Simulation summary

compound & symmetry & case & method & magnetic moment [μB per atom] & experimental value \\
\hline
Fe$_2$RuPd$_2$Ni$_3$ intermetallic & Pmm2, orthorhombic & -0.75% (010) biaxial strain & DFT (PBE) & 1.2 & - \\
Heusler SnMnNi$_2$ & - & -0.75% (111) biaxial strain & DFT (PBE) & 1.0 & unstrained SnMnNi2 (L21, Fm-3m): saturation moment per atom 1.05 μB (spontaneous magnetisation at 4.2 or 5 K) \\
silver nickel lead oxide AgNiPbO$_4$ & Imma, orthorhombic & - & r2SCAN meta-GGA & 0.1 & - \\
V2TaNbO8 & Imm2 & -0.8% uniaxial strain along [010] & DFT (PBE) & 0.3 & - \\